{"formula": "HfZr2N", "sg": "C2221", "xc": "r2SCAN meta-GGA", "net moment [μB per atom]": 0.00}
{"formula": "Hf2ZnN(10-10) surface", "sg": "P63/mmc", "xc": "r2SCAN meta-GGA", "surface energy [J/m²]": 1.66}
{"formula": "Hf2Si(001) [I4/mcm]/V3S(100) [I-42m] junction, coincidence cell 3", "xc": "r²SCAN+rVV10", "work of separation [J/m²]": 3.82, "shortest distance across [Å]": 2.44, "contact potential [eV]": 0.767}
{"formula": "ZrO2(110) [Pca21]/CuGaS2(110) [I-42d], coincidence cell 2", "xc": "r²SCAN+rVV10 with HSE06 band edges", "valence offset (film less substrate) [eV]": -2.91, "conduction offset (film less substrate) [eV]": 0.411}
{"formula": "RuAl(100) [Pm-3m] on a NaLuS2(10-14) [R-3m] substrate, coincidence cell 2", "xc": "r²SCAN+rVV10 with HSE06 band edges", "remark": "this method failed a lab check: a barrier's change between two metals on one substrate", "electron barrier [eV]": 1.08, "hole barrier [eV]": 2.17}
{"formula": "C(100) [Fd-3m]/SrZrO3(101) [Pnma] junction, coincidence cell 2", "xc": "r²SCAN+rVV10", "work of separation [J/m²]": 1.72, "shortest distance across [Å]": 1.26, "interface dipole [eV]": 2.15}
{"formula": "Co(0001) on a SrO(110) (rock salt structure) substrate", "xc": "r²SCAN+rVV10", "spacing [Å]": 2.46}
{"formula": "Ca3BiN(110) [Pm-3m]/LiNbO2(0001) [P63/mmc] junction", "xc": "r²SCAN+rVV10", "work of separation [J/m²]": 1.00, "shortest distance across [Å]": 2.38, "interface dipole [eV]": 1.29}